When HfS2(0001) covered by ZrSe2(0001) is calculated with r2SCAN+rVV10 with HSE06 band edges, the VBO (ZrSe2 − HfS2) is 1.15 eV and the CBO (ZrSe2 − HfS2) is 0.15 eV.
When a Li(110)/B6P(10-11) junction is calculated with r2SCAN+rVV10, the closest atomic contact across the interface is 2.06 angstrom and the interface dipole potential is -1.46 eV.
We ran r²SCAN on S in place of Si at the interface of PtSi(110) on Si(111) (1.3×10¹⁴ per cm²) (remark: another sort of site lies lower; an idealized interface; this method failed its lab check) and found that its ΔE (main interface site → interfacial interstitial site) is -0.32 eV, its relative energy when substituting for Si in the first PtSi atomic layer (main interface site = 0) is 0.00 eV, its ΔE (substituting for Si in bulk PtSi, relative to the main interface site) is 2.48 eV and its ΔE (substituting for Pt in bulk PtSi, relative to the main interface site) is 2.47 eV.
When an AgGaS2(103)/AgAlS2(103) junction, fit 4 is calculated with r2SCAN+rVV10, the interfacial work of separation is 1.69 J/m2, the minimum atom–atom separation across the interface is 2.25 angstrom and the interface dipole energy is -0.67 eV.
When a SnTe(100)/PrOBr(001) junction is calculated with r2SCAN+rVV10, the interfacial work of separation is 0.23 J/m2, the closest atomic contact across the interface is 3.64 angstrom and the interface dipole potential is 0.12 eV.
When Ba2NF(10-14) covered by Ba2TiO4(001) is calculated with r2SCAN+rVV10 with HSE06 band edges, the VBO (Ba2TiO4 − Ba2NF) is -2.87 eV and the CBO (Ba2TiO4 − Ba2NF) is 1.05 eV.
When a Nb3Al2C(110)/Ca3SnO(110) junction is calculated with r2SCAN+rVV10, the closest atomic contact across the interface is 2.66 angstrom and the interface dipole potential is 2.11 eV.
We ran r2SCAN+rVV10 on a monoclinic ZrO2(110)/NbBO4(110) junction and found that its interfacial work of separation is 1.18 J/m2, its closest atomic contact across the interface is 1.77 angstrom and its interface dipole potential is -0.89 eV.